Simulation summary

| crystal | space group | theory | net magnetization [μ_B/atom] |
|---|---|---|---|
| InRu2Th2 | P4/mbm | DFT (r2SCAN) | 0.00 |
| PtBaGe | P2_13 | r²SCAN+rVV10 | 0.00 |